Calculated properties

- neutral complex [Ni(C4H4O6)(H2O)5] in water, octahedral, triplet, ligand bound by 1 carboxyl O, protonated at alcohol O ×2; ligand, in any protonation state: L-tartrate: B3LYP-D4/C-PCM with no outer waters highest ν_harm 3824 1/cm
- [MoO3(C3H4O3)]²⁻ anion in water, distorted trigonal bipyramidal, singlet, ligand bound by 1 alcohol O and 1 carboxyl O; ligand, in any protonation state: L-lactate: B3LYP-D4/C-PCM with no outer waters highest ν_harm 3130 1/cm
- [MnF6]3- (solvent: water), octahedron, 2S+1 = 5: B3LYP-D4/C-PCM with no outer waters highest ν_harm 485 1/cm
- aqueous [Bi(HO2)2(H2O2)(OH)], distorted seesaw, singlet, ligand bound by 2 O and 1 OH, protonated at O ×3 and coordinated O; ligand, in any protonation state: peroxide: B3LYP-D4/C-PCM with no outer waters highest ν_harm 3757 1/cm
- [As(C2O4)(OH)4]⁻ in aqueous solution, octahedral, singlet, ligand bound by 2 carboxyl O; ligand, in any protonation state: oxalate: B3LYP-D4/C-PCM with no outer waters highest ν_harm 3770 1/cm
- neutral complex [Cd(C3H2O4)(H2O)6] in water, distorted capped trigonal prismatic, singlet, ligand bound by 1 carboxyl O; ligand, in any protonation state: malonate: B3LYP-D4/C-PCM with no outer waters highest ν_harm 3838 1/cm
- neutral complex [Pt(OH)4(H2O)2] in water, singlet with an octahedral ligand arrangement: B3LYP-D4/C-PCM with no outer waters highest ν_harm 3777 1/cm
- neutral complex [Ta(NCS)(OH)4(H2O)] in water, distorted octahedral, singlet, ligand bound by 1 N; ligand, in any protonation state: thiocyanate: B3LYP-D4/C-PCM with no outer waters highest ν_harm 3831 1/cm
- [Pb(C6H5N3)(H2O)4]²⁺(aq), roughly square pyramidal, singlet, ligand bound by 1 ring N, protonated at ring N; ligand, in any protonation state: benzotriazole: B3LYP-D4/C-PCM with no outer waters highest ν_harm 3834 1/cm
- Ru(H2PO4)2(H2O)4⁺ (aq), octahedral, doublet, ligand bound by 2 phosphoryl O, protonated at phosphoryl O ×4; ligand, in any protonation state: phosphate: B3LYP-D4/C-PCM with no outer waters highest ν_harm 3786 1/cm
- [TiF5(H2O)]²⁻ anion in water, oct., spin mult. 2: B3LYP-D4/C-PCM with no outer waters highest ν_harm 3832 1/cm
- [SbF(OH)3]⁻ in aqueous solution, four-coordinate seesaw, total spin 0: B3LYP-D4/C-PCM with no outer waters highest ν_harm 3770 1/cm
- aqueous [Ce(HO2)3(H2O)4]⁺, roughly bicapped square antiprismatic, singlet, ligand bound by 3 O and 3 OH, protonated at coordinated O ×3; ligand, in any protonation state: peroxide: B3LYP-D4/C-PCM with no outer waters highest ν_harm 3834 1/cm
- VCl(H2O)5⁺ (aq), S = 3/2 state in an octahedral environment: B3LYP-D4/C-PCM with no outer waters highest ν_harm 3828 1/cm
- aqueous [Ti(HPO4)(OH)3(H2O)2]⁻, distorted octahedral, singlet, ligand bound by 1 phosphoryl O, protonated at phosphoryl O; ligand, in any protonation state: phosphate: B3LYP-D4/C-PCM with no outer waters highest ν_harm 3808 1/cm
- neutral complex [Zr(OH)4(H2O)2] in water, singlet with a distorted octahedral ligand arrangement: B3LYP-D4/C-PCM with no outer waters highest ν_harm 3846 1/cm